Calculated properties

## otherwise chlorine-covered silicon (001)-(2×1) surface, reaction Si2H6(g) → Si2H5* + H* (dissociative adsorption) at the two atoms of one dimer (bare Si and bare Si), surface cell area 2.36 nm²
HSE06-D3(BJ)//r2SCAN+rVV10 results
remark: not checked against measurements
adsorption energy before reaction, E(adsorbed) − E(separated): -0.86 eV
energy of reaction, from isolated reactants to product: -2.59 eV